| Formula | Symmetry | System | Method | Remark | Result |
|---|---|---|---|---|---|
| Y3AlC | Pm-3m | r2SCAN structure | r2SCAN with spin–orbit coupling | its Fermi surface is small, so slight doping could change this greatly | mean Fermi velocity v_F 2.64 ×10⁵ m/s |
| the reaction cyclo[CH(SiH2)CHCHCHCH]* → cyclo[CH(SiH)CHCHCHCH]* + H* on Ru/Si-terminated CsCl-type RuSi(110) | - | - | r2SCAN+rVV10//rev-vdW-DF2 | the same calculation in rev-vdW-DF2 missed its lab check | activation barrier relative to the adsorbed reactant 0.55 eV |
| gas-phase dissociative ionization e⁻ + MoO2Me → MoO2 + CH3⁺ + 2 e⁻ | - | - | PBE0-D3(BJ)//ωB97X-D3(BJ) | not checked against measurements | thermochemical threshold at 0 K 12.96 eV |
| OH on the bare MgO(100) surface | - | undissociated, 0.71 molecules/nm² | r2SCAN+rVV10 | not checked against measurements | E_ads (negative for stable adsorption) -1.17 eV |